Computed values

formula	space group	system	method	remark	result	expt.
FeCl2	#12	-	HSEsol	not the ground state	maximum local spin moment 3.634 μ_B	FeCl2 (hexagonal, R-3m): ordered moment 4.4 μB (for Fe, neutron diffraction)
CdPbSSe	#160	-1.5% biaxial strain in the (0001) plane	LAK	-	effective mass of electrons 0.35 m_0	-
ReSSe	#186	at 2 GPa	DFT (LDA)	-	density of states within about 0.2 eV of the Fermi energy 0.722 states/eV per atom	-
TiSn2S6	P-3m1	+0.8% biaxial strain in the (0001) plane	PBE+D3(BJ)	-	unit-cell edge length a 3.607 Å; cell length c 17.07 Å; calculated density 4.125 g cm⁻³; mean nearest-neighbour distance 2.533 Å; shortest center-to-vertex distance in the Sn coordination polyhedron 2.565 Å; longest Sn bond length in the first coordination shell 2.566 Å	-